- monoclinic ordered Ge0.1875Si0.8125 (Pm): optB88-vdW calculated largest spacing between adjacent energy levels near the Fermi level 0.644 eV, calculated energy gap between occupied and unoccupied states 0.644 eV
- rhombohedral ordered Li2S0.5Se0.5 (R-3m), N atom occupying a S lattice site (N_S), 1-in-4 replacement: PBEsol calculated largest spacing between adjacent energy levels near the Fermi level 2.513 eV, calculated energy gap between occupied and unoccupied states 0.000 eV